* c-boron arsenide, V(B)-As(B) complex, charge -1, atom: As with 4 As at 2.37 to 2.40 Å, part of the defect: PBEsol ΔSCF on r2SCAN geometries (remark: such values missed their lab check; one k-point can split like atoms by about 0.3 eV; less sure, as charge may have moved towards the hole) As 3d core-level shift relative to the perfect crystal -0.02 eV
* 4H-SiC [P63mc], As on Si's site next to Ga on Si's site, 4H polytype, charge 0, on the Si site with 4 C at 1.88 to 1.89 Å and the Si site with 4 C at 1.89 to 1.90 Å, atom: As with 4 C at 1.89 to 1.93 Å, part of the defect: HSE06 ΔSCF on r2SCAN geometries (remark: such values missed their lab check) As 3d core-level shift with respect to As_Si in the +1 charge state -0.51 eV
* Al2O3/As-terminated GaAs(001), As atom (bonded to 2 Ga at 2.43 to 2.48 Å and 1 Al at 2.65 Å; 0.0 Å from the defect's centre; 0.5 Å into the GaAs from the interface) at an As dangling bond (backed by two Ga) (charge -1; 0.5 Å into the GaAs from the interface) in a stack: PBEsol ΔSCF on HSE06 geometries (remark: atoms' shifts narrowly missed their lab check; one small model of the interface) EB(As 3d) − ⟨EB⟩(As 3d inside defect-free GaAs) -0.83 eV, As 3d core-level shift in the initial-state approximation, relative to the average for atoms inside the GaAs in the absence of the defect -0.78 eV, screening part of ΔBE(As 3d) vs. avg. BE inside defect-free GaAs -0.05 eV